Simulation summary

1. Zr2Br3Cl5 in #1: PBE+D3(BJ) volume 29.3 Å³ per atom